DFT results

monoclinic BaMg₃O₆Sr₂ (C2) ([100], [010] shear strain component = +3%) was studied in EV93, where its m_e* equals 0.44 mₑ.
Within DFT-PBEsol, orthorhombic GePt₂Sn (Pmmn) is found to have a density of electronic states g(E) within roughly 0.4 eV on either side of the Fermi level of 0.395 states/eV per atom.